Calculated properties

## amorphous MoO3 with 4.1 OH/nm² (model of the native oxide on Mo), reaction Ru(EtCp)2 → C14H17Ru* + H* (by C-H scission; Ru(EtCp)2 = bis(ethylcyclopentadienyl)ruthenium) at a full inhibitor layer of aniline (bound by aniline + OH* → C6H6N* + H2O; 2.7 per nm²), less one molecule per cell,, 1.46 nm² cell, gas at 10 Pa
transition-state theory on rev-vdW-DF2//r2SCAN+rVV10 results
remark: not checked against measurements; from a constrained structure, not a true saddle; its electronic state is in doubt; one patch of a glass that a learned potential made; with estimated vibrations
log10 of the first-order rate constant for reaction of the adsorbed species, in s⁻¹, at 250 °C: 1.7

## hydroxylated monoclinic ZrO2(-111), with 4.5 bridging OH per nm², reaction Ru(tmm)(CO)3 → Ru(tmm)(CO)2* + CO (Ru(tmm)(CO)3 = tricarbonyl(trimethylenemethane)ruthenium) at a full inhibitor layer of ethanol (bound by EtOH + OH* → C2H5O* + H2O; 4.5 per nm²), 1.33 nm² cell
ωB97M-V//r2SCAN+rVV10 results
remark: not checked against measurements; a higher saddle may lie on the way; from a constrained structure, not a true saddle; the constraint may raise the top
TS energy relative to separated reactants: 2.52 eV
surface reaction barrier starting from the adsorbed state: 3.13 eV
shift of the transition-state energy by the inhibitor, inhibited less uninhibited surface, each at its best site: 1.83 eV

## dehydrated a-SiO2 (1.4 free OH nm⁻², strained and exposed Si), reaction HfCl4 → HfCl3* + Cl* at a full inhibitor layer of (dimethylamino)trimethylsilane (bound by SiMe3(NMe2) → SiC3H9* + C2H6N*; 0.7 per nm²), 1.45 nm² cell, gas at 10 Pa
transition-state theory on optB88-vdW//r2SCAN+rVV10 results
remark: not checked against measurements; one patch of a glass that a learned potential made; the slab has a lower form; with estimated vibrations
log10 of the first-order rate constant for reaction of the adsorbed species, in s⁻¹, at 250 °C: 4.8

## Ru(0001), with a quarter layer of O in hcp hollows (2×2), reaction Hf(OtBu)4 → Hf(OtBu)3* + OtBu* (Hf(OtBu)4 = tetrakis(tert-butoxo)hafnium), 1.76 nm² cell
optB88-vdW//r2SCAN+rVV10 results
remark: r2SCAN+rVV10 missed its lab check on barriers; the saddle covers only part of the step; the saddle may be that of another motion
TS energy relative to separated reactants: -1.49 eV

## clean TiN(100), reaction EtI → I* + C2H5* (EtI = iodoethane), 1.16 nm² cell
rev-vdW-DF2//r2SCAN+rVV10 results
remark: not checked against measurements
ΔE_rxn (separated reactants → adsorbed products): -1.73 eV

## H-passivated Si(110) with a single H bonded to every outermost Si atom, reaction Si-H* + Hf(NEtMe)4 → Si-Hf(NEtMe)3* + HNEtMe (Hf(NEtMe)4 = tetrakis(ethylmethylamido)hafnium), 1.25 nm² cell, gas at 10 Pa
transition-state theory on HSE06-D3(BJ)//r2SCAN+rVV10 results
remark: r2SCAN+rVV10 missed its lab check on sticking probabilities; a higher saddle may lie on the way; crowded by its periodic images
log₁₀ of the net reaction rate per surface site (s⁻¹) at 150 °C, side reactions ignored: -1.4
log₁₀ of the net reaction rate per surface site (s⁻¹) at 250 °C, side reactions ignored: -1.7
log₁₀ of the net reaction rate per surface site (s⁻¹) at 350 °C, side reactions ignored: -1.8
log₁₀ of the net reaction rate per surface site (s⁻¹) at 450 °C, side reactions ignored: -1.9

## pristine W(110), triethylaluminium adsorbed on a full inhibitor layer of aniline (bound by aniline → C6H6N* + ½ H2; 2.7 per nm²), less one molecule per cell,, 1.48 nm² cell, gas at 10 Pa
transition-state theory on rev-vdW-DF2//r2SCAN+rVV10 results
remark: not checked against measurements; with estimated vibrations
log10(equilibrium coverage) of the molecularly adsorbed species at 250 °C, as a fraction of sites and with reactions neglected: -0.1

## amorphous Al2O3 surface bearing 7.2 OH groups per nm², reaction O-[C3H9Si]* + MoO2(acac)2 → O-MoO(acac)2(O[C3H9Si])* (MoO2(acac)2 = bis(acetylacetonato)dioxomolybdenum) at a full inhibitor layer of (dimethylamino)trimethylsilane (bound by SiMe3(NMe2) + H* → SiC3H9* + C2H7N; 2.7 per nm²), 1.11 nm² cell
r2SCAN+rVV10 results
remark: one patch of a glass that a learned potential made; the slab has a lower form
smaller reactive Si-O separation at the transition state: 1.73 Å
longer active Si-O distance in the transition state: 2.04 Å
Mo–O distance between the reacting atoms in the transition state: 2.38 Å

## amorphous Si3N4 with 4.3 F and 4.3 NH per nm², methoxo(methyl)bis(methylcyclopentadienyl)hafnium adsorbed, 1.16 nm² cell
transition-state theory on rev-vdW-DF2//r2SCAN+rVV10 results
remark: not checked against measurements; one patch of a glass that a learned potential made; the slab has a lower form
molecular desorption activation energy from the local Arrhenius slope at 250 °C: 0.79 eV
log10 of the rate constant for non-dissociative desorption in s⁻¹ at 150 °C: 9.6
log10 of the rate constant for non-dissociative desorption in s⁻¹ at 250 °C: 11.4
log10 of the rate constant for non-dissociative desorption in s⁻¹ at 350 °C: 12.6

## pristine Mo(110), reaction C5H9O* + H2 → C5H10O + H* at a full inhibitor layer of pivalic acid (bound by tBuCOOH → C5H9O* + O* + ½ H2; 2.6 per nm²), 1.54 nm² cell
optB88-vdW//r2SCAN+rVV10 results
remark: r2SCAN+rVV10 missed its lab check on layers' densities and losses
ΔE_rxn (separated reactants → adsorbed products): -0.41 eV
ΔE, separated reactants → separated products: 1.82 eV
ΔEr for non-interacting reactants going to non-interacting products, with the surface annealed: 1.67 eV
E_des of the gaseous product: 2.23 eV

## amorphous HfO2 with 6.7 OH per nm², reaction O-[C2H6ClSi]* + HfCl4 → O-HfCl3* + [C2H6ClSi]Cl at a full inhibitor layer of dichlorodimethylsilane (bound by SiMe2Cl2 + H* → SiC2H6Cl* + HCl; 3.3 per nm²), less one molecule per cell,, 1.19 nm² cell
HSE06-D3(BJ)//r2SCAN+rVV10 results
remark: not checked against measurements; one patch of a glass that a learned potential made; other bonds change too
ΔE_rxn (separated reactants → adsorbed products): -0.36 eV
ΔE, separated reactants → separated products: -0.44 eV

## a-TiO2 at 4.1 OH nm⁻² with surface-bound O-Ru(EtCp)* from the Ru(EtCp)(pyrrolyl) + O-H* ligand-exchange step with pyrrole elimination, H2 adsorbed, 1.46 nm² cell
optB88-vdW//r2SCAN+rVV10 results
remark: not checked against measurements; one patch of a glass that a learned potential made
molecular E_ads, negative for exothermic adsorption: -0.19 eV

## θ-TaN(0001), with a full layer of NH in the places of the next N, MoCl5 adsorbed, 0.89 nm² cell, gas at 10 Pa
transition-state theory on rev-vdW-DF2//r2SCAN+rVV10 results
remark: not checked against measurements; crowded by its periodic images; includes a change of the surface's moments; its electronic state is in doubt; the adsorbed molecule is an ion
log10(equilibrium coverage) of the molecularly adsorbed species at 250 °C, as a fraction of sites and with reactions neglected: -0.1

## bare cubic TaN(100), distorted versus methylated amorphous SiO2 (a model of SiOCH), with 2.8 Si-CH3 and 1.4 OH per nm², initial uptake of tricarbonyl(2,3-dimethylbutadiene)ruthenium with no inhibitor, precursor at 10 Pa
transition-state theory on optB88-vdW//r2SCAN+rVV10 (no better than guessing on published processes) results
remark: r2SCAN+rVV10 missed its lab check on sticking probabilities; first steps on ideal surfaces, not a film's selectivity; one patch of a glass that a learned potential made; the slab may have a lower form; this approach missed its lab check on selectivity; uptake on SiOCH may be too low; uptake on TaN(100) may be too high
log₁₀(r(TaN(100))/r(SiOCH)), T = 150 °C: 10.5

## non-crystalline RuO2 skin on Ru(0001) carrying 3.8 OH groups per nm² (native oxide of ruthenium, modelled), reaction Mo(NtBu)2(NMe2)2 → Mo(NtBu)2(NMe2)* + NMe2* (Mo(NtBu)2(NMe2)2 = bis(tert-butylimido)bis(dimethylamido)molybdenum), 1.57 nm² cell
RPBE//r2SCAN+rVV10 results
remark: r2SCAN+rVV10 missed its lab check on barriers; includes a change of the surface's moments; its electronic state is in doubt; one patch of a glass that a learned potential made
surface reaction barrier starting from the adsorbed state: 2.32 eV

## bare Ru(0001) versus bare amorphous Al2O3, initial uptake of (1-ethyl-1,4-cyclohexadiene)(ethylbenzene)ruthenium with no inhibitor, precursor at 10 Pa
transition-state theory on rev-vdW-DF2//r2SCAN+rVV10 (no better than guessing on published processes) results
remark: this method missed its lab check on sticking probabilities; first steps on ideal surfaces, not a film's selectivity; one patch of a glass that a learned potential made; this approach missed its lab check on selectivity; uptake on Ru(0001) may be too high; uptake on bare Al2O3 is rough
lg of the Ru(0001)/bare Al2O3 uptake rate ratio at 350 °C: 6.5

## pristine Pt(111), H2 adsorbed on a full inhibitor layer of acetic acid (bound by AcOH → C2H3O2* + ½ H2; 7.2 per nm²), 1.67 nm² cell, gas at 10 Pa
transition-state theory on optB88-vdW//r2SCAN+rVV10 results
remark: r2SCAN+rVV10 missed its lab check on layers' densities and losses; a bond of the adsorbed molecule is much longer than in the gas
log10(equilibrium coverage) of the molecularly adsorbed species at 250 °C, as a fraction of sites and with reactions neglected: -12.4

## AlN(0001), with NH2 on three in four of the top Al atoms and NH3 on the rest, carrying the product of RuCpEt(CO)2 → Ru(C5H5)Et(CO)* + CO, reaction Ru(C5H5)Et(CO)* + H2 → RuHEt(CO)* + CpH, 1.00 nm² cell, gas at 10 Pa
transition-state theory on r2SCAN+rVV10 results
remark: not checked against measurements; the polar slab has an unscreened field; the precursor's own reaction is doubtful; with estimated vibrations
log10(ν / s⁻¹) of the reaction out of the adsorbed state at 250 °C: 10.3
log10 of the first-order rate constant for reaction of the adsorbed species, in s⁻¹, at 250 °C: 0.5

## pristine Cu(111), reaction C4H7O2* + H2O → nPrCOOH + OH* at a full inhibitor layer of butanoic acid (bound by nPrCOOH → C4H7O2* + ½ H2; 6.1 per nm²), 1.48 nm² cell
r2SCAN+rVV10 results
remark: this method missed its lab check on layers' densities and losses; a higher saddle may lie on the way; a lower path may exist; includes a rearrangement of the surface
surface reaction barrier starting from the adsorbed state: 1.29 eV

## bare Co(0001), reaction Mo(PhEt)2 → Mo(PhEt)* + PhEt* (Mo(PhEt)2 = bis(ethylbenzene)molybdenum), 1.47 nm² cell, gas at 10 Pa
transition-state theory on r2SCAN+rVV10 results
remark: this method missed its lab check on sticking probabilities; from a constrained structure, not a true saddle; the adsorbed molecule has a nearly broken bond; with estimated vibrations
activation energy of the reaction from the adsorbed state, from the local Arrhenius slope at 250 °C: 0.10 eV
log10(ν / s⁻¹) of the reaction out of the adsorbed state at 250 °C: 12.2
log10 of the first-order rate constant for reaction of the adsorbed species, in s⁻¹, at 250 °C: 11.2

## amorphous MoO3 with 4.1 OH per nm² (a model of molybdenum's native oxide) versus amorphous SiO2 with 4.1 OH per nm², initial uptake of bis(ethylbenzene)molybdenum with no inhibitor, precursor at 10 Pa
transition-state theory on rev-vdW-DF2//r2SCAN+rVV10 (no better than guessing on published processes) results
remark: this method missed its lab check on sticking probabilities; first steps on ideal surfaces, not a film's selectivity; one patch of a glass that a learned potential made; the limits are for a further step that takes 1 s or no time; the slab has a lower form; this approach missed its lab check on selectivity; uptake on SiO2 is rough; uptake on oxidised Mo may be too high
lower limit of log10 of the uptake rate on oxidized Mo over that on SiO2 at 150 °C: 6.5
lower limit of log10 of the uptake rate on oxidized Mo over that on SiO2 at 250 °C: 6.4
lower limit of log10 of the uptake rate on oxidized Mo over that on SiO2 at 350 °C: 6.3
upper bound of the log10 uptake-rate ratio of oxidised Mo to SiO2 at 150 °C: 8.9
upper bound of the log10 uptake-rate ratio of oxidised Mo to SiO2 at 250 °C: 10.9
upper bound of the log10 uptake-rate ratio of oxidised Mo to SiO2 at 350 °C: 12.3

## Si0.5Ge0.5(100)(2×1) at 1 ML H coverage (one H on each dimer atom), reaction Ge-H* + HfCp(NMe2)3 → Ge-Hf(C5H5)(NMe2)2* + HNMe2 (HfCp(NMe2)3 = (cyclopentadienyl)tris(dimethylamido)hafnium), 1.22 nm² cell
rev-vdW-DF2//r2SCAN+rVV10 results
remark: r2SCAN+rVV10 missed its lab check on barriers; one random arrangement of the alloy
surface reaction barrier starting from the adsorbed state: 0.24 eV
TS energy relative to separated reactants: -0.38 eV

## amorphous Ta2O5 with 4.7 OH per nm², carrying the product of O-H* + Ru(EtCp)(dmpd) → O-Ru(EtCp)* + Hdmpd, reaction Ru(EtCp)* + H2 → RuH(EtCp)* + H* (with that H on an atom that held the fragment), 1.27 nm² cell, gas at 10 Pa
transition-state theory on HSE06-D3(BJ)//r2SCAN+rVV10 results
remark: not checked against measurements; one patch of a glass that a learned potential made; the precursor's own reaction is doubtful; the slab has a lower form
base-10 logarithm of the reverse rate coefficient in s⁻¹ at 250 °C: 8.5